Simulation summary

crystal & space group & system & functional & static dielectric constant ε$_{0}$ \\
\hline
Y$_{6}$MoO$_{12}$ & R-3 & +4.5% shear strain between [11-20] and [1-100] & r2SCAN & 29.6 \\